r2SCAN+rVV10 on rev-vdW-DF2 geometries gives an ordered monolayer of the phosphonic acid C12H27O3P (R-PO(OH)2 → RPO3H* + ½ H2, R = dodecyl) on bare Cu(100) substrate (grafting density 5.26 molecules/nm², 2 per simulation cell) (remark: not checked against measurements; a proton has passed between the heads, so the equation gives their average form) a monolayer formation energy per molecule from the uncoated substrate and the vapor (negative values favorable) of -2.97 eV. ωB97X-D3(BJ) gives the gas-phase oxidative addition Ir(acac)(cod) + NH3 → IrH(acac)(NH2)(cod) (acac: acetylacetonate, cod: 1,5-cyclooctadiene) (remark: a species has a lower, rearranged form) a reaction entropy ΔS_r (298 K, 1 bar) of -154.4 J/(mol K) and a zero-point energy correction to the reaction enthalpy of 7.0 kJ/mol. r2SCAN+rVV10 predicts that the reaction AsH3(g) → AsH2* + H* (dissociative adsorption; AsH2 goes to the Si atom and H to the Sb atom) at the two atoms of one dimer (bare Si and bare Sb) on clean Si(001)-(2×1) surface (surface cell area 2.36 nm²) (remark: the adsorbed state is at another site) has a change in activation energy on including ZPE, with the adsorbed state as the initial state of -0.12 eV and a ZPE contribution to the adsorption energy of the precursor state before reaction of 0.07 eV. harmonic transition-state theory on rev-vdW-DF2 predicts that SiHF* → SiF* + H* on the Si-terminated Mo₃Si(110) surface (remark: this method missed its lab check on barriers) has a log10 of the forward rate coefficient in s⁻¹ at 200 °C of 10.3, a log10 of the forward rate coefficient in s⁻¹ at 300 °C of 10.9 and a log10 of the forward rate coefficient in s⁻¹ at 400 °C of 11.3. HSE06 on r2SCAN geometries predicts that an O atom (bonded to 4 In; 3.12 Å from the defect) at an O vacancy holding one H (charge -1; as H on metal; the missing O was bonded to 4 In; nearest metals Ga at 1.7 Å, In at 1.7 Å, In at 1.8 Å, In at 3.2 Å and Zn at 3.6 Å) in amorphous In-Ga-Zn oxide (In:Ga:Zn = 4:1:1) (remark: such values missed their lab check; a learned potential made the glass; it may ionize in a larger cell; metals trap two of the electrons, and in HSE06 such forms are almost never as stable as charge +1) has a C_Q(¹⁷O) of 1.85 MHz. r2SCAN on HSE06 geometries predicts that a vacancy of B next to a vacancy of N in h-BN (P63/mmc) (at the measured lattice, charge -1, spin 1/2, about C2v symmetry, nucleus: B with 3 N at 1.43 to 1.45 Å, 3.78 Å from the atom with the most spin, mean of 2 alike) has a nuclear quadrupole coupling constant of ¹¹B of 3.72 MHz and a Voronoi spin population of the atom of 0.002 electrons. TASK gives C15 ZrMo2 (Fd-3m) (remark: not checked against measurements) a ρ₀λ figure of merit in the constant-mean-free-path approximation of 12.0 ×10⁻¹⁶ Ω m². r2SCAN-D4/SMD//B3LYP-D4 gives the wet-etch step in which aqueous OH⁻ breaks the Ga-P bond of the GaP cluster model Ga(OH)₂(H₂O)-PH₂ (1 M etchant, +6 explicit H2O, hydrolytic cleavage) (remark: this method missed its lab check; the change with temperature is unreliable; the metal has fewer neighbors than in many solids, so may react far more easily than its film; the metal may hold too few waters; ωB97M-V's barriers on metals are below measured ones) a log10 of the per-bond transition state theory rate in s⁻¹ at 80 °C in 1 M etchant of 0.8. r2SCAN+rVV10 predicts that wurtzite AlN with Ca on 8.33% of the cation sites and Hf on 8.33% of the cation sites ((0001) film at -2% biaxial strain, one quasi-random Al40Ca4Hf4N48 cell) (remark: this method missed its lab check) has a basal-plane high-frequency permittivity ε_∞,11, 3 ∥ c of 4.58 and an extraordinary component of the high-frequency dielectric tensor, E ∥ c of 4.83. r2SCAN + spin-orbit coupling + Boltzmann transport with a constant relaxation time predicts that CaZnGe (No. 194) (at the r2SCAN equilibrium geometry) (remark: the same calculation in r2SCAN missed its lab check on Hall coefficients for a constant mean free path; the mean Hall coefficient's sign depends on the scattering that is assumed) has a weak-field ordinary Hall coefficient at 295 K with the magnetic field along the a axis of 65.3 ×10⁻¹⁰ m³/C, a low-field ordinary Hall coefficient R_H at 295 K for B ∥ c of 362 ×10⁻¹⁰ m³/C and an ordinary R_H at 295 K (low-field limit, directional average, negative if electron-like) of 164 ×10⁻¹⁰ m³/C. harmonic transition-state theory on r2SCAN+rVV10//rev-vdW-DF2 predicts that CHCHCHCHCCHC* → CCHCHCHCCHC* + H* on Ir(111) (remark: the same calculation in rev-vdW-DF2 missed its lab check on barriers) has a log10 of the forward rate coefficient in s⁻¹ at 200 °C of 9.6, a log10 of the forward rate coefficient in s⁻¹ at 300 °C of 10.2, a log10 of the forward rate coefficient in s⁻¹ at 400 °C of 10.7 and a log10 k_b (s⁻¹ per site, unit coverages) at 300 °C of 6.9. GGA-PBEsol gives the Ti vacancy on Al-terminated D022 Al3Ti(110) (ideal cut, lowest-energy termination) (remark: the same calculation in r2SCAN missed its lab check on pure metals' adatoms; its lowest form is Al vacancy plus Al on Ti's site; a lower path may exist) a migration energy barrier in the [1̄10] direction of 3.61 eV, an E_f + E_m, diffusion ∥ [1̄10], stoichiometric, 300 °C of 5.20 eV, a ΔE_mig (∥ [1̄10], relative to lowest metastable state on path) of 3.52 eV, an energy barrier to migration at right angles to [1̄10] of 3.61 eV, an activation energy for diffusion perpendicular to [1̄10] (formation + migration), stoichiometric crystal at 300 °C of 5.20 eV and a migration barrier across [1̄10] relative to the lowest metastable state on the path of 3.52 eV. RPBE-D3//r2SCAN+rVV10 gives the SiH₂I₂/anatase TiO₂(101) adsorption system with a bare substrate (adsorbed without dissociation, 0.86/nm²) (remark: not checked against measurements; at best metastable, as a reacted form is lower in r2SCAN+rVV10) an E_ad (negative values indicate attraction to the surface) of -0.76 eV. HSE predicts that Cr on Ga's site in InGaZnO4 (P2/m) (Ga and Zn ordered in rows, charge +1, spin 1, about Cs symmetry, nucleus: Cr with 5 O at 1.75 to 2.09 Å, part of the defect and with the most spin) (remark: transition-metal guests' couplings missed their lab check; the orbital term is left out, and may be large) has a smallest-magnitude principal value of the ⁵³Cr hyperfine tensor of 2.38 MHz, a middle ⁵³Cr hyperfine tensor eigenvalue (ordered by absolute value) of 37.4 MHz, a ⁵³Cr principal hyperfine coupling constant (largest in magnitude) of 39.0 MHz and a core-electron part of the ⁵³Cr isotropic HFCC of 54.9 MHz. HSE06 on r2SCAN+rVV10 geometries predicts that Mg-doped monoclinic Hf₀.₅Zr₀.₅O₂ (P21/c) with Mg on 3.12% of cation sites and charge-compensating vacancies on 1.56% of O sites (on a (111) polar-phase template at +3% epitaxial strain, in its own energetically favored orientation, one Zr₁₆Hf₁₅MgO₆₃ quasirandom configuration) (remark: not checked against measurements) has a theoretical energy band gap (counting any defect levels) of 5.33 eV. r2SCAN + a wind-force scattering model gives the jump of one solute Al atom into a neighboring W vacancy in W (Im-3m) (2.74 Å jump with fractional vector 0.5, 0.5, 0.5) (remark: this method missed its lab check; the calculated sign isn't robust; its sign is often wrong in transition metals) an electromigration wind-force coefficient K, Z*_wind × ρ, with j parallel to the jump vector (negative = force in the direction of electron flow) of 26 μΩ-cm.